compound; space group; functional; remark; formation energy from the elements [eV atom⁻¹]
CGe2N4; Aea2, orthorhombic; GGA-PBE; doubtful: it includes the strain energy of another functional's geometry; 0.2